Simulation summary

Q: What does linear response in PBEsol give for GeNi$_{2}$V (No. 194)?
A: The electron-phonon coupling constant is 0.45.

Task: estimate the linear response in PBEsol result for AsCrTi (No. 189).
Answer: electron-phonon coupling constant 0.27

Task: estimate the linear response in PBEsol result for CaNiN (P42/mmc).
Answer: electron-phonon coupling constant 0.07